Simulation summary

| Formula | Space group | Case | Theory | Remark | Result |
|---|---|---|---|---|---|
| ZrPd2Al | Immm | - | EAM (force field) | doubtful | atomic volume 18 Å3/atom |
| Cs2AlVTe4 | C2 | - | PET-OMat-S (machine-learned potential) | - | bulk modulus B 9 GPa |
| Pt2Mo2Ti3Hf | #107 | - | PBEsol | - | enthalpy of formation -0.6 eV/atom |
| ZnCuAgSiTeSe3 | #1 | - | LDA | - | mh* (harmonic average over directions) 0.217 m_0; ΔH_mix relative to AgCuZnSiSe4 (I-4) and AgCuZnSiTe4 (I-4) 11.24 meV per atom |
| Rh3V2 | #71 | under 12 GPa | PBEsol | - | lowest ω_opt(Γ) (< 0 if imaginary) 101.3 cm^-1 |
| Ga3ZnBa | #107 | - | PBEsol | - | lowest ω_opt(Γ) (< 0 if imaginary) 70.36 cm^-1 |
| TiCo4Ag3 | I4/mmm | - | SOGGA | - | enthalpy of formation 0.3 eV/atom |
| ordered Si0.5Sn0.5 | #115 | - | PBEsol | - | lowest ω_opt(Γ) (< 0 if imaginary) 38.89 cm^-1; average κL at 300 K 12.34 W/(m K); lattice thermal conductivity perpendicular to the c axis at 300 K 15.04 W/(m K); lattice thermal conductivity (κxx + κyy + κzz)/3 at 300 K with one isotope per element 13.18 W/(m K) |
| Ga2Al2N3As | Cmm2 | on the lattice of Ga2Al2N3P | PET-OMat-S (machine-learned potential) | without LO-TO splitting | highest Γ-point phonon frequency 591 cm^-1 |
| MnP-type vanadium monosulfide | - | +0.75% shear deformation between [001] and [100] | LDA | - | DOS within ~0.2 eV of EF 0.887 states/eV per atom; energy difference ΔE with respect to the unstrained lattice 0.374 meV per atom; shearing stress (τ) 1.244 GPa |
| Ag2MgSiTe4 | #121 | - | PBEsol0 | - | calculated band gap Eg 2.0 eV |
| YNi2SiP | Fmm2 | - | BLYP | - | atomic volume 15 Å3/atom |
| BiTlMg | #216 | - | r²SCAN | doubtful | mh* (harmonic average over directions) 0.126 m_0 |
| InCu2 | #15 | (010) in-plane biaxial strain of -1.2% | PBEsol | without LO-TO splitting | highest Γ-point phonon frequency 217 cm^-1 |
| Cs2Na3LiAsP | Pm | - | CAM-B3LYP | - | atomic volume 31 Å3/atom |
| NbVMoO8 | Cm | - | LDA | doubtful: it includes the strain energy of another functional's geometry | enthalpy of formation -2.5 eV/atom |